Simulation summary

| compound | method | remark | result |
|---|---|---|---|
| amorphous Si91Y9 oxynitride with 17% N | r2SCAN with HSE06's shift | a learned potential made the glass | calculated Tauc gap 5.78 eV; refractive index at 633 nm 1.599 |
| melt-quenched amorphous SiNH (atomic ratio Si:N:H = 44:17:39, ρ = 2.139 g/cm³) | DFT-r2SCAN | a learned potential made the glass | static dielectric constant 8.25 |
| melt-quenched amorphous Sr$_{0.39}$Ta$_{0.31}$Zr$_{0.3}$O$_{x}$ | r2SCAN with HSE06's shift | a learned potential made the glass | calculated Tauc gap 5.07 eV; refractive index at 633 nm 1.963 |
| melt-quenched amorphous Zr$_{0.37}$Hf$_{0.35}$La$_{0.28}$O$_{x}$ | r2SCAN with HSE06's shift | a learned potential made the glass | calculated Tauc gap 5.21 eV; refractive index at 633 nm 2.101 |